Calculated properties

According to r²SCAN with HSE06 band edges, a Zr_Ga center in cubic gallium monoarsenide has a number of unpaired electrons per defect of charge +1 of 0.00 and a number of unpaired electrons per defect of charge 0 of 1.